DFT results

Task: estimate the r2SCAN+rVV10 result for a freestanding sheet of MgO₂Sn (No. 25) (1 layer).
Answer: E_form -1.89 eV atom⁻¹

Q: What does r2SCAN meta-GGA give for Ta2VO6 (P42/mnm) (remark: not the ground state)?
A: The computed widest DOS gap near the Fermi level EF is 2.316 eV and the computed occupied-unoccupied gap is 0.325 eV.

Task: estimate the r2SCAN meta-GGA result for titanium substituting for tantalum (Ti_Ta) (next to 12 Co, 1 Ta and 3 W) in Co₈Ta₃W (No. 156) (1 in 9).
Answer: substitution energy -0.11 eV

Task: estimate the r2SCAN+rVV10 result for the (1 0 1) face of FeTa₅ (No. 123) (6.0 Å film).
Answer: net spin moment 0.26 Bohr magnetons per atom